Computed values

We ran DFT (r2SCAN) on IrScNi2MgLi5O10 in C2, no. 5 and found that its B0 is 124 GPa.

We ran DFT (r2SCAN) on Ti9N in R-3m, no. 166 and found that its B0 is 130 GPa.

We ran DFT (PBEsol) on FeYC in P4_2/mmc, no. 131 and found that its B0 is 142 GPa.

We ran DFT (r2SCAN) on Ni2SrAs2 in I4/mmm, no. 139 and found that its B0 is 66 GPa.

When Ba3Co3Fe2O12 in Ia-3d is calculated with r2SCAN+U, the B0 is 120 GPa.

We ran DFT (r2SCAN) on In6Ba8O17 in C2/m, no. 12 and found that its B0 is 87 GPa.

When CaF2 in P6/mmm is calculated with DFT (r2SCAN), the B0 is 71 GPa. Measurements on CaF2 (phase not stated) find a bulk modulus of 83.1 GPa (293 K, cubic, from single-crystal elastic constants).

When TiNbAsSe in Pmc21 is calculated with DFT (PBEsol), the B0 is 138 GPa.